DFT results

bare Mo(110) as against amorphous SiO2 with 4.1 × 10¹⁴ OH/cm², initial uptake of bis(ethylbenzene)molybdenum after the inhibitor 3-hexyne (100 Pa; a layer with a one-molecule gap in each cell wherever it stays), precursor partial pressure 10 Pa
functional: transition-state theory on optB88-vdW//r²SCAN+rVV10 (no better than guessing on published processes)
remark: r2SCAN+rVV10 missed its lab check on sticking probabilities; first steps on ideal surfaces, not a film's selectivity; one patch of a glass that a learned potential made; the limits are for a further step that takes 1 s or no time; the slab has a lower form; this approach missed its lab check on selectivity; uptake on Mo(110) is rough; uptake on SiO2 is rough
lower limit of log10 of the uptake-rate ratio Mo(110)/SiO2 at 150 °C: -2.0
lower limit of log10 of the uptake-rate ratio Mo(110)/SiO2 at 250 °C: -0.8
lower limit of log10 of the uptake-rate ratio Mo(110)/SiO2 at 350 °C: -0.7
upper estimate of log10 of the uptake rate on Mo(110) relative to SiO2 at 150 °C: 1.2
upper estimate of log10 of the uptake rate on Mo(110) relative to SiO2 at 250 °C: 3.5
upper estimate of log10 of the uptake rate on Mo(110) relative to SiO2 at 350 °C: 5.2